First-principles data

PtSSe, 2D sheet / RPBE (remark: doubtful) / E_vac − E_VBM 6.06 eV